an optimally tuned hybrid (PBE-based, with a spin-orbit correction) run on Cd2Ge2AsP3 (space group C2, #5) finished: calculated E_g,dir − E_g,fund (OT hybrid functional) = 0.00 eV
an optimally tuned hybrid (PBE-based, with a spin-orbit correction) run on spinel CdAl2O4 (space group Fd-3m) finished: calculated E_g,dir − E_g,fund (OT hybrid functional) = 0.00 eV
an optimally tuned hybrid (PBE-based) run on calcite-type scandium borate (space group R-3c, #167) finished: calculated E_g,dir − E_g,fund (OT hybrid functional) = 0.00 eV, tuned SR EXX fraction = 32.0 %, ⟨r²⟩ − ⟨r⟩² of the Wannier function used for tuning = 0.92 Å²
an optimally tuned hybrid (PBE-based, with a spin-orbit correction) run on Li2SbS3 (space group P-1) finished: calculated E_g,dir − E_g,fund (OT hybrid functional) = 0.05 eV
an optimally tuned hybrid (PBE-based, with a spin-orbit correction) run on CuZn2AlTe4 (space group I-42m, #121) finished: calculated E_g,dir − E_g,fund (OT hybrid functional) = 0.00 eV